At the HSE level, a silicon vacancy in β-Si3N4 (charge -1, spin 1/2, about C1 symmetry, nucleus: Si with 4 N at 1.69 to 1.75 Å, 1.69 Å from the atom with the most spin) (remark: the isotropic part lacks core polarization) shows a smallest-magnitude principal value of the ²⁹Si hyperfine tensor of 24.6 MHz, an intermediate-magnitude principal value of the ²⁹Si hyperfine tensor of 28.5 MHz and a ²⁹Si HF tensor principal value A_ii (largest in magnitude) of 30.1 MHz. At the HSE level, a defect pair of phosphorus replacing silicon and an oxygen interstitial in low quartz (SiO2) (charge 0, spin 1/2, about C2 symmetry, nucleus: Si with 4 O at 1.61 Å, 3.39 Å from the atom with the most spin) (remark: the isotropic part lacks core polarization) shows a smallest-magnitude principal value of the ²⁹Si hyperfine tensor of 0.32 MHz, an intermediate-magnitude principal value of the ²⁹Si hyperfine tensor of 0.35 MHz and a ²⁹Si HF tensor principal value A_ii (largest in magnitude) of -0.65 MHz. At the HSE level, a defect pair of an interstitial iron atom and an interstitial hydrogen atom in diamond cubic Si (charge +2, spin 3/2, about Cs symmetry, nucleus: Si with 4 Si at 2.34 to 2.36 Å, 4.79 Å from the atom with the most spin, mean of 2 alike) (remark: the isotropic part lacks core polarization) shows a smallest-magnitude principal value of the ²⁹Si hyperfine tensor of -1.57 MHz, an intermediate-magnitude principal value of the ²⁹Si hyperfine tensor of -1.64 MHz and a ²⁹Si HF tensor principal value A_ii (largest in magnitude) of -3.80 MHz. According to HSE, zinc replacing silicon in 4H-SiC (4H polytype, charge 0, spin 1, on the hexagonal site of Si, about Cs symmetry, nucleus: Si with 4 C at 1.87 to 1.90 Å, 1.87 Å from the atom with the most spin) (remark: the isotropic part lacks core polarization) has a smallest-magnitude principal value of the ²⁹Si hyperfine tensor of 9.46 MHz, an intermediate-magnitude principal value of the ²⁹Si hyperfine tensor of 11.5 MHz and a ²⁹Si HF tensor principal value A_ii (largest in magnitude) of 12.2 MHz. At the HSE level, a defect pair of an oxygen antisite on the nitrogen site and a nitrogen vacancy in sinoite (Si2N2O) (charge +1, spin 1/2, about C1 symmetry, nucleus: Si with 1 O at 1.62 Å and 3 N at 1.71 to 1.73 Å, 3.0 Å from the atom with the most spin) (remark: this charge is never the stable one; the isotropic part lacks core polarization) shows a smallest-magnitude principal value of the ²⁹Si hyperfine tensor of -17.6 MHz, an intermediate-magnitude principal value of the ²⁹Si hyperfine tensor of -17.7 MHz and a ²⁹Si HF tensor principal value A_ii (largest in magnitude) of -22.5 MHz. According to HSE, a vacancy of Si in zinc-blende SiGe (space group F-43m) (an ordered alloy, charge -1, spin 3/2, about Td symmetry, nucleus: Si with 4 Ge at 2.40 to 2.41 Å, 4.76 Å from the atom with the most spin, mean of 12 alike) (remark: the isotropic part lacks core polarization) has a smallest-magnitude principal value of the ²⁹Si hyperfine tensor of 0.80 MHz, an intermediate-magnitude principal value of the ²⁹Si hyperfine tensor of 1.05 MHz and a ²⁹Si HF tensor principal value A_ii (largest in magnitude) of 1.15 MHz.